* Co21Sc2B6 [Fm-3m]: DFT (r2SCAN) elongation of the Wulff shape 1, flatness of the Wulff construction 1, ⟨γ⟩_Wulff 2.45 J m⁻², ΔEf (5 nm particle) -0.001 eV per atom, particle sphericity from the Wulff construction 0.98, relative area of the {100} form in the equilibrium morphology 16 %
* GaTa3Si [Cmmm]: DFT (r2SCAN) elongation of the Wulff shape 1.01, flatness of the Wulff construction 1.01, ⟨γ⟩_Wulff 2.465 J m⁻², ΔEf (5 nm particle) -0.212 eV per atom, particle sphericity from the Wulff construction 0.95
* Hg3Mg2Se5 [I-4m2]: r2SCAN+rVV10 elongation of the Wulff shape 1, flatness of the Wulff construction 1.61, percentage of total facet area from the dominant form in the equilibrium morphology 38 %, ⟨γ⟩_Wulff 0.37 J m⁻², ΔEf (5 nm particle) -0.618 eV per atom, particle sphericity from the Wulff construction 0.86
* BiZr3 [I-4]: DFT (r2SCAN) elongation of the Wulff shape 1, flatness of the Wulff construction 1.02, percentage of total facet area from the dominant form in the equilibrium morphology 31 %, ⟨γ⟩_Wulff 1.33 J m⁻², ΔEf (5 nm particle) -0.073 eV per atom, particle sphericity from the Wulff construction 0.96
* In4Te3 [Pnnm]: r2SCAN+rVV10 elongation of the Wulff shape 1.3, flatness of the Wulff construction 1.033, percentage of total facet area from the dominant form in the equilibrium morphology 37 %, ⟨γ⟩_Wulff 0.43 J m⁻², ΔEf (5 nm particle) -0.264 eV per atom, particle sphericity from the Wulff construction 0.93
* Hf2Si [I4/mcm]: DFT (r2SCAN) elongation of the Wulff shape 1, flatness of the Wulff construction 1.043, ⟨γ⟩_Wulff 2.30 J m⁻², ΔEf (5 nm particle) -0.455 eV per atom, particle sphericity from the Wulff construction 0.96
* Zr7N8 [P-1]: r2SCAN+rVV10 elongation of the Wulff shape 1.02, flatness of the Wulff construction 1.04, percentage of total facet area from the dominant form in the equilibrium morphology 28.4 %, ⟨γ⟩_Wulff 1.75 J m⁻², ΔEf (5 nm particle) -1.760 eV per atom, particle sphericity from the Wulff construction 0.84
* TiPt8 [I4/mmm]: DFT (r2SCAN) elongation of the Wulff shape 1.11, flatness of the Wulff construction 1, percentage of total facet area from the dominant form in the equilibrium morphology 51.1 %, ⟨γ⟩_Wulff 1.94 J m⁻², ΔEf (5 nm particle) -0.253 eV per atom, particle sphericity from the Wulff construction 0.94
* α-W2PrLiO8: DFT (r2SCAN) elongation of the Wulff shape 1.154, flatness of the Wulff construction 1.17, percentage of total facet area from the dominant form in the equilibrium morphology 28 %, ⟨γ⟩_Wulff 0.62 J m⁻², ΔEf (5 nm particle) -2.650 eV per atom, particle sphericity from the Wulff construction 0.88
* TaCo3Ga2 [P-3m1]: DFT (r2SCAN) elongation of the Wulff shape 1, flatness of the Wulff construction 1.09, ⟨γ⟩_Wulff 2.17 J m⁻², ΔEf (5 nm particle) -0.058 eV per atom, particle sphericity from the Wulff construction 0.93
* VCa5O6 [C2/m]: r2SCAN+rVV10 elongation of the Wulff shape 1.004, flatness of the Wulff construction 1, percentage of total facet area from the dominant form in the equilibrium morphology 67 %, ⟨γ⟩_Wulff 1.00 J m⁻², ΔEf (5 nm particle) -2.981 eV per atom
* Y4As3 [R-3m]: r2SCAN+D4 elongation of the Wulff shape 1, flatness of the Wulff construction 1.19, ⟨γ⟩_Wulff 0.85 J m⁻², ΔEf (5 nm particle) -1.314 eV per atom
* Cu8Sn [I4/mmm]: r2SCAN+rVV10 elongation of the Wulff shape 1.04, flatness of the Wulff construction 1, percentage of total facet area from the dominant form in the equilibrium morphology 44 %, ⟨γ⟩_Wulff 1.566 J m⁻², ΔEf (5 nm particle) 0.183 eV per atom, particle sphericity from the Wulff construction 0.95
* Ga3RhNb2 [P63/mmc]: DFT (r2SCAN) elongation of the Wulff shape 1.27, flatness of the Wulff construction 1, percentage of total facet area from the dominant form in the equilibrium morphology 34 %, ⟨γ⟩_Wulff 1.91 J m⁻², ΔEf (5 nm particle) -0.307 eV per atom, particle sphericity from the Wulff construction 0.96
* Ta2TiSe4 [C2/m]: r2SCAN+rVV10 elongation of the Wulff shape 1, flatness of the Wulff construction 1.72, percentage of total facet area from the dominant form in the equilibrium morphology 46 %, ⟨γ⟩_Wulff 0.80 J m⁻², ΔEf (5 nm particle) -0.901 eV per atom, particle sphericity from the Wulff construction 0.83
* In2Ir4EuGe4 [I-42m]: DFT (r2SCAN) elongation of the Wulff shape 1.06, flatness of the Wulff construction 1, percentage of total facet area from the dominant form in the equilibrium morphology 34 %, ⟨γ⟩_Wulff 1.405 J m⁻², ΔEf (5 nm particle) -0.353 eV per atom, particle sphericity from the Wulff construction 0.97